Calculated properties

With r2SCAN, we obtain for an In atom (with a share of the trapped electrons; neighbours O at 2.06, 2.31, 2.31 and 2.38 Å; nearest metal Zn at 2.86 Å; 1.63 Å from the defect) at an O vacancy (charge 0; the missing O was bonded to 3 In and 1 Zn; nearest metals Zn at 1.6 Å, In at 1.6 Å, In at 2.3 Å, In at 2.5 Å and Ga at 3.6 Å) in InGaZnO₄ in the amorphous phase (remark: not checked against measurements; a learned potential made the glass; with the core hole its sign may differ) an initial-state chemical shift of the In 1s binding energy from its mean in the defect-free film of 0.68 eV and an initial-state In 1s core-level shift (CLS) from the same atom's binding energy in the pristine structure of 0.41 eV.